DFT results

- InGaZnO₄ in the amorphous phase, O atom (bonded to 2 In, 1 Ga and 1 Zn; 2.98 Å from the defect) at an O vacancy holding two H (charge 0; as one H on metal and a hydroxyl; the missing O was bonded to 3 In; nearest metals In at 2.0 Å, In at 2.2 Å, In at 2.3 Å, Zn at 3.0 Å and In at 3.2 Å): r2SCAN meta-GGA (remark: not checked against measurements; a learned potential made the glass; includes a lasting rearrangement of the glass; with the core hole its sign may differ) initial-state O 1s core-level binding energy shift relative to the O average in the defect-free film 0.12 eV, initial-state contribution to the O 1s binding energy shift, referenced to the same atom with no defect present 0.44 eV
- non-crystalline Ga-Zn oxide of metal composition Ga:Zn = 1:2, O atom (bonded to 3 Ga; 2.34 Å from the defect) at an O vacancy holding one H (charge +1; as H on metal; the missing O was bonded to 2 Ga and 1 Zn; nearest metals Ga at 2.1 Å, Zn at 2.3 Å, Ga at 2.4 Å, Ga at 3.0 Å and Zn at 3.2 Å): r2SCAN meta-GGA (remark: not checked against measurements; a learned potential made the glass; includes a lasting rearrangement of the glass; without the cell's charged background, about 0.2 eV higher per unit of positive charge; with the core hole its sign may differ) initial-state O 1s core-level binding energy shift relative to the O average in the defect-free film 0.82 eV, initial-state contribution to the O 1s binding energy shift, referenced to the same atom with no defect present 0.73 eV
- non-crystalline In-Zn oxide of metal composition In:Zn = 2:1, O atom (bonded to 2 In and 1 Zn; 3.71 Å from the defect) at an O vacancy (charge 0; the missing O was bonded to 1 In and 3 Zn; nearest metals Zn at 1.9 Å, In at 2.2 Å, Zn at 2.3 Å, Zn at 2.3 Å and In at 3.3 Å): r2SCAN meta-GGA (remark: not checked against measurements; a learned potential made the glass; includes a lasting rearrangement of the glass; with the core hole its sign may differ) initial-state O 1s core-level binding energy shift relative to the O average in the defect-free film -0.77 eV, initial-state contribution to the O 1s binding energy shift, referenced to the same atom with no defect present -0.12 eV
- non-crystalline In-Ga oxide of metal composition In:Ga = 1:2, O atom (bonded to 3 Ga; 2.18 Å from the defect) at an O vacancy holding two H (charge +2; as one H on metal and a hydroxyl; the missing O was bonded to 3 Ga; nearest metals Ga at 1.8 Å, Ga at 2.3 Å, Ga at 2.7 Å, Ga at 3.0 Å and Ga at 3.0 Å): r2SCAN meta-GGA (remark: not checked against measurements; a learned potential made the glass; without the cell's charged background, about 0.2 eV higher per unit of positive charge; with the core hole its sign may differ) initial-state O 1s core-level binding energy shift relative to the O average in the defect-free film 0.68 eV, initial-state contribution to the O 1s binding energy shift, referenced to the same atom with no defect present 0.22 eV
- non-crystalline In-Zn oxide of metal composition In:Zn = 5:1, O atom (bonded to 4 In; 3.94 Å from the defect) at interstitial H (charge +1; as a hydroxyl; nearest metals Zn at 2.3 Å, In at 2.4 Å, In at 2.4 Å, In at 2.6 Å and In at 3.7 Å): r2SCAN meta-GGA (remark: not checked against measurements; a learned potential made the glass; without the cell's charged background, about 0.2 eV higher per unit of positive charge; with the core hole its sign may differ) initial-state O 1s core-level binding energy shift relative to the O average in the defect-free film 0.16 eV, initial-state contribution to the O 1s binding energy shift, referenced to the same atom with no defect present 0.02 eV
- amorphous In-Ga-Zn-O (In:Ga:Zn = 2:3:1), O atom (bonded to 1 In, 2 Ga and 1 Zn; 2.37 Å from the defect) at an O vacancy with one H 2.9 Å away (charge -1; as H on metal; the missing O was bonded to 2 In and 2 Ga; the metals nearest to the vacant site are Zn at 0.9 Å, In at 2.2 Å, In at 2.4 Å, Ga at 2.6 Å and Zn at 3.4 Å): r2SCAN meta-GGA (remark: not checked against measurements; a learned potential made the glass; metals trap two of the electrons, and in HSE06 such forms are almost never as stable as charge +1; without the cell's charged background, about 0.2 eV higher per unit of positive charge; with the core hole its sign may differ) initial-state O 1s core-level binding energy shift relative to the O average in the defect-free film 0.27 eV, initial-state contribution to the O 1s binding energy shift, referenced to the same atom with no defect present 0.31 eV
- amorphous In-Ga-Zn-O (In:Ga:Zn = 3:2:1), O atom (bonded to 1 In and 2 Ga; 2.71 Å from the defect) at an O vacancy holding one H (charge +1; as H on metal; the missing O was bonded to 1 In and 2 Ga; nearest metals Ga at 1.7 Å, Ga at 2.1 Å, In at 2.5 Å, Ga at 3.0 Å and Zn at 3.6 Å): r2SCAN meta-GGA (remark: not checked against measurements; a learned potential made the glass; without the cell's charged background, about 0.2 eV higher per unit of positive charge; with the core hole its sign may differ) initial-state O 1s core-level binding energy shift relative to the O average in the defect-free film -0.26 eV, initial-state contribution to the O 1s binding energy shift, referenced to the same atom with no defect present -0.13 eV
- non-crystalline In-Ga oxide of metal composition In:Ga = 2:1, O atom (bonded to 3 In; 3.21 Å from the defect) at an O vacancy holding one H (charge -1; as H on metal; the missing O was bonded to 2 In and 1 Ga; nearest metals In at 1.9 Å, In at 2.0 Å, Ga at 2.8 Å, In at 3.4 Å and In at 3.4 Å): r2SCAN meta-GGA (remark: not checked against measurements; a learned potential made the glass; it may ionize in a larger cell; metals trap two of the electrons, and in HSE06 such forms are almost never as stable as charge +1; includes a lasting rearrangement of the glass; without the cell's charged background, about 0.2 eV higher per unit of positive charge; with the core hole its sign may differ) initial-state O 1s core-level binding energy shift relative to the O average in the defect-free film -0.56 eV, initial-state contribution to the O 1s binding energy shift, referenced to the same atom with no defect present -0.29 eV
- amorphous Ga-Zn oxide (Ga:Zn = 1:1), O atom (bonded to 2 Ga and 1 Zn; 3.14 Å from the defect) at interstitial H (charge +1; as a hydroxyl; nearest metals Zn at 2.5 Å, Ga at 2.5 Å, Ga at 2.5 Å, Ga at 2.6 Å and Zn at 2.8 Å): r2SCAN meta-GGA (remark: not checked against measurements; a learned potential made the glass; includes a lasting rearrangement of the glass; without the cell's charged background, about 0.2 eV higher per unit of positive charge; with the core hole its sign may differ) initial-state O 1s core-level binding energy shift relative to the O average in the defect-free film 0.18 eV, initial-state contribution to the O 1s binding energy shift, referenced to the same atom with no defect present -0.20 eV
- amorphous In2O3, O atom (bonded to 3 In; 3.68 Å from the defect) at interstitial H (charge -1; as a hydroxyl; nearest metals In at 2.5 Å, In at 2.7 Å, In at 2.9 Å, In at 2.9 Å and In at 3.1 Å): r2SCAN meta-GGA (remark: not checked against measurements; a learned potential made the glass; the structure isn't a minimum in HSE06; it may ionize in a larger cell; metals trap two of the electrons, and in HSE06 such forms are almost never as stable as charge +1; without the cell's charged background, about 0.2 eV higher per unit of positive charge; with the core hole its sign may differ) initial-state O 1s core-level binding energy shift relative to the O average in the defect-free film -0.24 eV, initial-state contribution to the O 1s binding energy shift, referenced to the same atom with no defect present 0.17 eV
- amorphous In-Ga-Zn oxide (In:Ga:Zn = 4:1:1), O atom (bonded to 3 In; 3.42 Å from the defect) at interstitial H (charge +1; as a hydroxyl; nearest metals Zn at 2.5 Å, In at 2.6 Å, In at 2.6 Å, In at 3.3 Å and Zn at 3.4 Å): r2SCAN meta-GGA (remark: not checked against measurements; a learned potential made the glass; without the cell's charged background, about 0.2 eV higher per unit of positive charge; with the core hole its sign may differ) initial-state O 1s core-level binding energy shift relative to the O average in the defect-free film -0.12 eV, initial-state contribution to the O 1s binding energy shift, referenced to the same atom with no defect present -0.05 eV
- amorphous In-Ga-Zn-O (In:Ga:Zn = 1:3:6), O atom (bonded to 4 Zn; 2.73 Å from the defect) at an O vacancy (charge +2; the missing O was bonded to 1 Ga and 3 Zn; nearest metals Zn at 1.7 Å, Ga at 2.3 Å, Ga at 2.6 Å, Zn at 2.8 Å and Zn at 2.8 Å): r2SCAN meta-GGA (remark: not checked against measurements; a learned potential made the glass; includes a lasting rearrangement of the glass; without the cell's charged background, about 0.2 eV higher per unit of positive charge; with the core hole its sign may differ) initial-state O 1s core-level binding energy shift relative to the O average in the defect-free film -0.25 eV, initial-state contribution to the O 1s binding energy shift, referenced to the same atom with no defect present -0.17 eV
- amorphous In-Ga-Zn-O (In:Ga:Zn = 1:4:1), O atom (bonded to 3 Ga; 3.25 Å from the defect) at interstitial H (charge +1; as a hydroxyl; nearest metals Ga at 2.5 Å, Ga at 2.6 Å, Ga at 2.6 Å, Ga at 3.1 Å and Ga at 3.2 Å): r2SCAN meta-GGA (remark: not checked against measurements; a learned potential made the glass; without the cell's charged background, about 0.2 eV higher per unit of positive charge; with the core hole its sign may differ) initial-state O 1s core-level binding energy shift relative to the O average in the defect-free film 0.99 eV, initial-state contribution to the O 1s binding energy shift, referenced to the same atom with no defect present 0.21 eV
- non-crystalline In-Ga oxide of metal composition In:Ga = 1:1, O atom (bonded to 3 Ga; 3.45 Å from the defect) at an O vacancy (charge +2; the missing O was bonded to 1 In and 2 Ga; nearest metals In at 2.2 Å, Ga at 2.4 Å, Ga at 2.8 Å, In at 2.9 Å and In at 3.4 Å): r2SCAN meta-GGA (remark: not checked against measurements; a learned potential made the glass; includes a lasting rearrangement of the glass; without the cell's charged background, about 0.2 eV higher per unit of positive charge; with the core hole its sign may differ) initial-state O 1s core-level binding energy shift relative to the O average in the defect-free film -0.42 eV, initial-state contribution to the O 1s binding energy shift, referenced to the same atom with no defect present 0.07 eV
- non-crystalline Ga-Zn oxide of metal composition Ga:Zn = 5:1, O atom (bonded to 3 Ga; 3.21 Å from the defect) (the higher in shift of 2 such) at an O vacancy (charge 0; the missing O was bonded to 3 Ga; nearest metals Ga at 1.6 Å, Ga at 1.6 Å, Ga at 2.9 Å, Zn at 3.7 Å and Ga at 3.7 Å): r2SCAN meta-GGA (remark: not checked against measurements; a learned potential made the glass; with the core hole its sign may differ) initial-state O 1s core-level binding energy shift relative to the O average in the defect-free film 0.33 eV, initial-state contribution to the O 1s binding energy shift, referenced to the same atom with no defect present 0.36 eV
- amorphous In-Ga-Zn-O (In:Ga:Zn = 2:1:2), O atom (bonded to 3 In and 1 Ga; 2.68 Å from the defect) at an O vacancy (charge 0; the missing O was bonded to 2 In and 2 Ga; nearest metals In at 1.9 Å, Ga at 2.1 Å, Ga at 2.2 Å, In at 2.4 Å and Zn at 2.9 Å): r2SCAN meta-GGA (remark: not checked against measurements; a learned potential made the glass; it may ionize in a larger cell; with the core hole its sign may differ) initial-state O 1s core-level binding energy shift relative to the O average in the defect-free film 0.97 eV, initial-state contribution to the O 1s binding energy shift, referenced to the same atom with no defect present 0.23 eV
- non-crystalline In-Zn oxide of metal composition In:Zn = 1:1, O atom (bonded to 3 In and 1 Zn; 3.97 Å from the defect) at an O vacancy with one H 3.6 Å away (charge -1; as H on metal; the missing O was bonded to 1 In and 3 Zn; the metals nearest to the vacant site are In at 2.0 Å, Zn at 2.1 Å, In at 2.4 Å, In at 2.6 Å and Zn at 3.1 Å): r2SCAN meta-GGA (remark: not checked against measurements; a learned potential made the glass; it may ionize in a larger cell; metals trap two of the electrons, and in HSE06 such forms are almost never as stable as charge +1; without the cell's charged background, about 0.2 eV higher per unit of positive charge; with the core hole its sign may differ) initial-state O 1s core-level binding energy shift relative to the O average in the defect-free film 0.23 eV, initial-state contribution to the O 1s binding energy shift, referenced to the same atom with no defect present -0.12 eV
- non-crystalline Ga-Zn oxide of metal composition Ga:Zn = 1:5, O atom (bonded to 1 Ga and 3 Zn; 3.90 Å from the defect) at interstitial H (charge -1; as a hydroxyl; nearest metals Zn at 2.5 Å, Zn at 2.5 Å, Zn at 2.6 Å, Zn at 2.6 Å and Zn at 2.9 Å): r2SCAN meta-GGA (remark: not checked against measurements; a learned potential made the glass; it may ionize in a larger cell; metals trap two of the electrons, and in HSE06 such forms are almost never as stable as charge +1; includes a lasting rearrangement of the glass; without the cell's charged background, about 0.2 eV higher per unit of positive charge; with the core hole its sign may differ) initial-state O 1s core-level binding energy shift relative to the O average in the defect-free film 0.55 eV, initial-state contribution to the O 1s binding energy shift, referenced to the same atom with no defect present 0.17 eV
- amorphous In-Ga-Zn-O (In:Ga:Zn = 3:1:2), O atom (bonded to 2 In and 2 Zn; 3.78 Å from the defect) at interstitial H (charge -1; as a hydroxyl; nearest metals Zn at 2.4 Å, Zn at 2.5 Å, Ga at 2.9 Å, Ga at 3.2 Å and In at 3.3 Å): r2SCAN meta-GGA (remark: not checked against measurements; a learned potential made the glass; it may ionize in a larger cell; metals trap two of the electrons, and in HSE06 such forms are almost never as stable as charge +1; includes a lasting rearrangement of the glass; without the cell's charged background, about 0.2 eV higher per unit of positive charge; with the core hole its sign may differ) initial-state O 1s core-level binding energy shift relative to the O average in the defect-free film -0.27 eV, initial-state contribution to the O 1s binding energy shift, referenced to the same atom with no defect present -0.32 eV
- amorphous In-Ga-Zn-O (In:Ga:Zn = 5:1:6), O atom (bonded to 2 In and 2 Zn; 3.17 Å from the defect) at an O vacancy holding one H (charge -1; as H on metal; the missing O was bonded to 2 In and 2 Zn; nearest metals Zn at 2.0 Å, In at 2.0 Å, Zn at 2.2 Å, In at 2.4 Å and Zn at 3.1 Å): r2SCAN meta-GGA (remark: not checked against measurements; a learned potential made the glass; it may ionize in a larger cell; metals trap two of the electrons, and in HSE06 such forms are almost never as stable as charge +1; without the cell's charged background, about 0.2 eV higher per unit of positive charge; with the core hole its sign may differ) initial-state O 1s core-level binding energy shift relative to the O average in the defect-free film -0.09 eV, initial-state contribution to the O 1s binding energy shift, referenced to the same atom with no defect present 0.09 eV
- amorphous In-Ga-Zn-O (In:Ga:Zn = 1:2:1), O atom (neighbours Ga at 1.81 Å (which has 4 O), In at 2.01 Å (5 O), Zn at 2.48 Å (5 O)), defect-free quenched configuration #6: r2SCAN meta-GGA (remark: not checked against measurements; a learned potential made the glass) initial-state O 1s core-level binding energy shift relative to the O average in the defect-free film -0.54 eV
- amorphous In-Ga-Zn oxide (In:Ga:Zn = 10:1:1), O atom (bonded to 2 In and 1 Zn; to 3 In and 1 Zn without the defect; 3.59 Å from the defect) at interstitial H (charge -1; as a hydroxyl; nearest metals In at 2.5 Å, In at 2.6 Å, In at 2.7 Å, In at 2.7 Å and In at 3.0 Å): r2SCAN meta-GGA (remark: not checked against measurements; a learned potential made the glass; it may ionize in a larger cell; metals trap two of the electrons, and in HSE06 such forms are almost never as stable as charge +1; includes a lasting rearrangement of the glass; without the cell's charged background, about 0.2 eV higher per unit of positive charge; with the core hole its sign may differ) initial-state O 1s core-level binding energy shift relative to the O average in the defect-free film -0.89 eV, initial-state contribution to the O 1s binding energy shift, referenced to the same atom with no defect present -0.48 eV
- amorphous In-Ga oxide (In:Ga = 3:1), O atom (bonded to 4 In; 3.71 Å from the defect) at an O vacancy (charge 0; the missing O was bonded to 3 In and 1 Ga; nearest metals In at 1.5 Å, In at 2.4 Å, Ga at 2.5 Å, In at 2.6 Å and In at 2.8 Å): r2SCAN meta-GGA (remark: not checked against measurements; a learned potential made the glass; it may ionize in a larger cell; includes a lasting rearrangement of the glass; with the core hole its sign may differ) initial-state O 1s core-level binding energy shift relative to the O average in the defect-free film 0.03 eV, initial-state contribution to the O 1s binding energy shift, referenced to the same atom with no defect present -0.09 eV
- non-crystalline In-Zn oxide of metal composition In:Zn = 1:2, O atom (bonded to 2 In and 2 Zn; 3.24 Å from the defect) at an O vacancy holding one H (charge -1; as H on metal; the missing O was bonded to 4 Zn; nearest metals Zn at 1.7 Å, Zn at 1.7 Å, Zn at 1.9 Å, Zn at 2.3 Å and Zn at 3.2 Å): r2SCAN meta-GGA (remark: not checked against measurements; a learned potential made the glass; it may ionize in a larger cell; metals trap two of the electrons, and in HSE06 such forms are almost never as stable as charge +1; without the cell's charged background, about 0.2 eV higher per unit of positive charge; with the core hole its sign may differ) initial-state O 1s core-level binding energy shift relative to the O average in the defect-free film 0.26 eV, initial-state contribution to the O 1s binding energy shift, referenced to the same atom with no defect present 0.23 eV